First-principles data

* AuAl [P-6m2]: DFT (r2SCAN) density of states within about 0.4 eV of the Fermi level 0.284 states/eV per atom
* monoclinic Hg3S2Se [Cc], (010)-oriented surface, 19.0 Å film: DFT-PBEsol electron affinity 5.25 eV
* tetragonal TaNb3Ru4 [P4/mmm], (110)-oriented surface, 4.3 Å film: HSE12s work function 4.43 eV
* trigonal Fe2Ga2S5 [P-3m1]: DFT (r2SCAN) (remark: not the ground state) largest spin moment on one atom 3.562 μB
* B20 PdAl, Au_Pd center, 1 in 16: hybrid DFT (HSE06) density of states within about 0.4 eV of the Fermi level 0.174 states/eV per atom
* stannite Cu2HgSnTe4, Ge_Hg center, 1 in 4: hybrid DFT (HSE06) (remark: doubtful: it includes the strain energy of another functional's geometry) substitution energy 1.28 eV
* antifluorite magnesium germanide, Ta_Mg center, 1 in 32: DFT (r2SCAN) lattice constant a 6.357 Å, mean distance from the doped site to its 4 nearest neighbours 2.672 Å, change in volume per atom -0.462 %
* rhombohedral CaPdAgZn [R3m], (11-20)-oriented surface, 8.8 Å film: hybrid DFT (HSE06) (remark: doubtful: it includes the strain energy of another functional's geometry) surface energy 0.88 J/m2
* tetragonal Hf4NiSn [P4/mcc], (101)-oriented surface, 6.3 Å film: SevenNet-0 (machine-learned potential) surface energy 1.43 J/m2
* orthorhombic ScBiFe2O6 [Amm2], neutral V_O center (next to 2 Fe and 1 Sc), 30-atom cell: TASK (remark: not the ground state) net spin moment of the cell 28 μB, largest spin moment on one atom 4.139 μB
* MnCo4Ga3 [R-3m], Ge substituting for Ga (14-fold site), 1 in 12: DFT-PBEsol density of states within about 0.4 eV of the Fermi level 0.615 states/eV per atom, net spin moment of the cell 18.99 μB, largest spin moment on one atom 2.957 μB
* trigonal Ta2Ti2Cu3 [P3m1]: mBEEF volume 14.4 Å³/atom
* Mg6RhIn2 [P31m]: rev-vdW-DF2 (remark: doubtful) density of states within about 0.4 eV of the Fermi level 0.380 states/eV per atom
* orthorhombic Zr2Al3 [Fdd2], (100)-oriented surface, 9.6 Å film: DFT-PBEsol calculated band gap 0.00 eV
* La8PtGe5 [I-4], Al substituting for Ge (site 2 of 2), 1 in 10: r2SCAN+D3(BJ)-ATM substitution energy 1.99 eV
* tetragonal TiRhCo2 [P4/mmm], neutral Ti_Rh center, 32-atom cell, from the pure elements: DFT (r2SCAN) (remark: doubtful: the cells may be in different spin or electronic states, so their differences needn't come from the stated change) formation energy 0.49 eV
* monoclinic Ag2PbTe3 [Cm]: PET-MAD-S 1.6 (machine-learned potential) volume 34.7 Å³/atom
* rhombohedral CsNa2YBr6 [R3], neutral Br_Na center (site 2 of 2), 30-atom cell, from the pure elements: DFT (r2SCAN) formation energy 3.91 eV
* tetragonal silver orthosilicate [P42/n], (001)-oriented surface, 7.0 Å film: hybrid DFT (HSE06) calculated band gap 1.40 eV
* monoclinic In3NPAs [Cm], O_P center (site 1 of 2), 1 in 6: DFT (r2SCAN) substitution energy -1.33 eV
* tetragonal Mg2WPd9 [P4/mmm]: hybrid DFT (HSE06) density of states within about 0.4 eV of the Fermi level 0.367 states/eV per atom
* gadolinium tritelluride, Br_Te center (6-fold site) in a sheet, 1 in 24: HISS (remark: doubtful) spin polarisation near the Fermi level 3.75 %
* MgS [P42/mnm], (001) surface, 10.2 Å film: DFT-PBEsol electron affinity 3.00 eV
* Sc3SiSe2 [Immm], (100) surface, 7.6 Å film: r2SCAN+D3(BJ)-ATM+SOC calculated band gap 0.00 eV